Calculated properties

Calculations on polar orthorhombic (Pca21) ZrO2 with Al on 6.25% of the cation sites and compensating vacancies on 1.56% of the O sites, with the dopants filling adjacent cation planes in turn, normal to the polar phase's b axis (stress-free, Zr30Al2O63 cell, uniform polarization reversal with oxygen crossing the cation planes, through Pbcm) with HSE06 on r2SCAN+rVV10 geometries yield a calculated bandgap energy (at the transition state) of 4.82 eV.